trigonal Ni5Cu7 (P3m1), Pd-on-Cu substitution (site 1 of 7), 14.3% Pd doping by LDA (remark: doubtful) → net spin magnetic moment per cell 2.417 μ_B
orthorhombic Zr3Ni4Ge2Si2 (Immm) by HSE06 → calculated E_g 0.00 eV
monoclinic TlSbP2S6 (P21), Cd-on-Tl substitution, 1 out of 4 by HSE06 → lattice parameter a 6.811 Å, unit cell dimension b 8.119 Å, unit cell dimension c 9.672 Å, mean dopant–neighbour distance over the 12 closest atoms 3.338 Å, change in average atomic volume 0.887 %
tetragonal Sc5Ru4In(110) surface (P4/mmm), d_slab = 9.1 Å by r2SCAN → work function Φ 4.02 eV
monoclinic Ba3CuIn(110) surface (C2/m), d_slab = 8.4 Å by PBEsol → calculated E_g 0.00 eV
monoclinic ordered Sn0.5Ge0.25Si0.25 (Pm), Al-on-Sn substitution (site 4 of 6), 1 out of 12 by r2SCAN+D3(BJ) → D(E) averaged from about 0.4 eV below to about 0.4 eV above E_F 0.129 states/eV per atom
IrCuZnGa, thin film exposing the (100) face, t ≈ 10 Å, outermost Cu atoms replaced with Au by HSE06 (remark: doubtful) → D(E) averaged from about 0.2 eV below to about 0.2 eV above E_F 0.297 states/eV per atom
monoclinic FeAsTe(110) surface (P21/c), d_slab = 8.2 Å by SevenNet-l3i5 (machine-learned potential) → surface energy 0.95 J m-2
triclinic Ta8Nb5 (P-1) by MACE-MPA-0 (machine-learned potential) → volume 18.3 Å³/atom
monoclinic La2Mo2C3 (C2/m) by PBEsol → D(E) averaged from about 0.2 eV below to about 0.2 eV above E_F 0.414 states/eV per atom
cubic V3Ru (Fm-3m), neutral missing vanadium atom (next to 8 V), 32-atom simulation cell by HSE06 → D(E) averaged from about 0.4 eV below to about 0.4 eV above E_F 0.566 states/eV per atom
triclinic CuWO4, Sc-on-W substitution, 1 out of 4 by SOGGA (remark: not the ground state) → net spin magnetic moment per cell 2.976 μ_B, maximum local spin moment 0.830 μ_B